YTeF in #129, (100) facet, 6.1 Å thick layer; PET-MAD-S 1.6 (machine-learned potential); surface energy 0.73 J/m2
CaPd2As2, (100) thin film, thickness t ≈ 9 Å (ordered-cell indices), Sb substitution at the outermost As sites; r2SCAN meta-GGA; density of states within about 0.2 eV of the Fermi level 0.478 states/eV per atom